DFT results

scalar-relativistic LDA run on an isolated pair of neutral Cu and Ir atoms, lowest electronic state found, relative to the separate atoms (remark: not checked against measurements) finished: E_int at R = 0.8 Å = 430.9 eV, E_int at R = 0.9 Å = 253.8 eV
harmonic transition-state theory on rev-vdW-DF2 run on the reaction Al(CH3)Br2* → AlBr2* + CH3* on Al/Sc-terminated Al3Sc(111) (remark: this method missed its lab check on barriers) finished: log10 of the forward rate coefficient in s⁻¹ at 200 °C = 2.6, log10 of the forward rate coefficient in s⁻¹ at 300 °C = 4.2, log10 of the forward rate coefficient in s⁻¹ at 400 °C = 5.3, log10 of the backward rate constant in site⁻¹ s⁻¹ at 300 °C and unit coverages = 7.8, log10 of the reactive sticking coefficient at 300 °C = 0.0
transition-state theory on HSE06-D3(BJ)//r2SCAN+rVV10 run on a-SiO₂ with an OH site density of 4.1 sites/nm², bis(ethylcyclopentadienyl)ruthenium adsorbed on a full inhibitor layer of methanesulfonic acid (bound by MeSO3H + OH* → CH3SO3* + H2O; 3.4 per nm²), less one molecule per cell,, lateral cell area: 1.45 nm² (remark: not checked against measurements; one patch of a glass that a learned potential made; the slab has a lower form; with estimated vibrations) finished: Arrhenius parameter E_a of molecular desorption at 250 °C = 0.84 eV, log10 of the molecular desorption rate constant in s⁻¹ at 150 °C = 8.2, log10 of the molecular desorption rate constant in s⁻¹ at 250 °C = 10.2, log10 of the molecular desorption rate constant in s⁻¹ at 350 °C = 11.4
rev-vdW-DF2 run on surface reaction Al(Me-amd)I2(ads) → Al(Me-amd)I(ads) + I(ads) on CoAl(110) with Al/Co termination, Me-amd: N,N'-dimethylacetamidinate (remark: this method puts whole depositions too far uphill; an adsorbate has partly split; a bond is so stretched that an adsorbate may be little more than its pieces) finished: surface reaction energy ΔE, each adsorbate in its own cell = -0.31 eV
DFT-r2SCAN run on Cl substituting for Ni at the Σ7 (321)[-111] symmetric tilt grain boundary in CsCl-type NiAl, 1.09 solute atoms per nm² finished: shortest chlorine-aluminum distance = 2.26 Å, shortest chlorine-nickel distance = 2.32 Å, chlorine solute charge by Bader partitioning = -1.06 e, expansion normal to the boundary relative to the clean boundary = 0.19 Å
r2SCAN on HSE06 geometries run on beta-Si3N4 (P63/m), As on N's site, charge +1, spin 1/2, on the N site with 3 Si at a mean 1.73 Å, about C3h symmetry, nucleus: Si with 4 N at 1.73 to 1.77 Å, 3.38 Å from the atom with the most spin, mean of 6 alike (remark: this charge is never the stable one; the isotropic part lacks core polarization) finished: isotropic ²⁹Si hyperfine parameter A_iso = 2.63 MHz, ²⁹Si dipolar hyperfine coupling T (A∥ = a_iso + 2T) = -0.50 MHz
DFT-r2SCAN run on HfZrO₄ (#2), Ta substituting for Hf, alloy with an ordered atomic arrangement finished: Ta–O nearest-neighbour bond length for charge 0 = 2.01 Å, distance of the Ta atom from the lattice site, charge 0 = 0.03 Å, Ta–O nearest-neighbour bond length for charge -1 = 2.07 Å, distance of the Ta atom from the lattice site, charge -1 = 0.06 Å
DFT-r2SCAN run on wurtzite Al₀.₆₇Sc₀.₃₃N alloyed with La at 8.33% of the cation sites, (0001) film, biaxial strain ε = -2%, one quasi-random cation arrangement in an Al₂₈Sc₁₆La₄N₄₈ cell (remark: not checked against measurements) finished: static dielectric constant perpendicular to c at fixed strain = 11.24, ε_∥(0) for E ∥ c at fixed strain = 14.19